First-principles data

r²SCAN ΔSCF run on non-crystalline InGaZnO4, O atom (neighbours Ga at 1.95 Å (which has 5 O), Zn at 2.06 Å (4 O), In at 2.12 Å (5 O), In at 2.29 Å (5 O); 1.58 Å from the defect) at an O vacancy (charge +2; the missing O was bonded to 1 In, 1 Ga and 2 Zn; nearest metals Ga at 2.0 Å, Zn at 2.1 Å, Zn at 2.2 Å, In at 2.4 Å and Ga at 3.5 Å) (remark: not checked against measurements; a learned potential made the glass; without the cell's charged background, about 0.2 eV higher per unit of positive charge) finished: core-level O 1s binding-energy shift (relative to its element's mean in the defect-free film) = 0.55 eV